{"formula": "isolated system of one neutral neon atom and one neutral cesium atom", "case": "lowest electronic state found, head-on collision, by centre-of-mass energy", "xc": "scalar-relativistic MP2", "remark": "not checked against measurements; the basis may hold a barely bound electron too tightly", "distance of closest approach (at 3000 eV) [Å]": 0.3392}
{"formula": "Cu", "sg": "Fm-3m, cubic", "case": "Mo impurity on the (111) surface, unreconstructed, with the A step (close-packed, with a square microfacet), on the vicinal (557) surface with terraces 12.4 Å wide, one Mo per 7.6 Å of step, with Mo as an adatom on the terrace, in an hcp hollow", "xc": "PBEsol", "height above the unrelaxed terrace [Å]": 1.94, "shortest Mo-Cu distance [Å]": 2.50}
{"formula": "V2N", "sg": "P-31m", "case": "Co migration by the vacancy mechanism, on V's site, paired with a vacancy of V, rich limits set by the pure elements or spontaneous vacancies, ignoring other compounds", "xc": "PBEsol on r²SCAN geometries", "remark": "the same calculation in r2SCAN missed its lab check; a lower path may be missing; diffusion in real samples may be far faster", "activation energy of diffusion with equilibrium vacancies (V-rich) [eV]": 5.26, "activation energy of diffusion with equilibrium vacancies (N-rich) [eV]": 3.58}
{"formula": "free-standing (101) slab of tetragonal (P42/nmc) HfO2 with 3 cation layers", "case": "indexed on a 3.6 × 3.6 × 5.2 Å cell, with 4 × (O replaced by 2 F) on each face per 45 Å² cell", "xc": "HSE06 on r²SCAN+rVV10 geometries", "remark": "not checked against measurements; it may have no barrier to the lower form; only metastable", "surface energy (mean of both faces, relative to the crystal and free HF and H2O at 0 K) [J/m²]": -0.56, "energy relative to the bulk monoclinic (P21/c) phase and free HF and H2O at 0 K [meV per cation]": -103.8, "energy change from the bare film (per O replaced by 2 F, taking up HF and giving off H2O, negative if favorable) [eV]": -1.218, "magnitude of the difference between its faces' vacuum levels [eV]": 0.00, "change in ionisation energy from the bare film (from the bulk band edge, mean of both faces) [eV]": 3.10}
{"formula": "alpha-Al2O3", "sg": "R-3c, rhombohedral", "case": "vacancy–germanium complex (VO–GeAl), charge 0, spin 1/2, about C1 symmetry, nucleus: Al with 5 O at 1.82 to 1.98 Å, 3.18 Å from the atom with the most spin", "xc": "r²SCAN on HSE06 geometries", "remark": "the isotropic part lacks core polarization", "isotropic ²⁷Al hyperfine coupling a [MHz]": 108, "axial ²⁷Al hyperfine coupling b (A∥ = a + 2b) [MHz]": 8.74}
{"formula": "SiO2 glass with six Si atoms per OH group (represented by Si36O75H6)", "case": "one Kr atom, at one cell's bottleneck, in a ring of 9 Si and 9 O atoms, centred 2.09 Å from the nearest atom of the undisturbed glass, closest contact Kr to O 2.74 Å, at the transition state", "xc": "r²SCAN+rVV10", "remark": "the glass is a bond-switching model", "harmonic wavenumber of the guest with the glass held still (highest mode) [cm-1]": 190, "harmonic wavenumber of the guest with the glass held still (2nd highest mode) [cm-1]": 110}
{"formula": "gas-phase ion-pair formation e⁻ + SiI(OMe) → Si(OMe)⁺ + I⁻ + e⁻", "xc": "PBE0-D3(BJ)//ωB97X-D3(BJ)", "remark": "not checked against measurements", "thermochemical threshold energy at 0 K [eV]": 6.57}
{"formula": "complexation of aqueous [As(OH)3] by H4SiO4 to form [As(H3SiO4)(OH)2] with loss of H2O", "case": "ligand, in any protonation state: silicate", "xc": "LC-ωPBE-D3(BJ)/SMD//B3LYP-D4 with no outer waters", "remark": "not checked against measurements, and ωB97M-V/SMD's mean absolute error on binding constants is 8.1 log units", "log10 of the equilibrium constant at 25 °C": -1.0}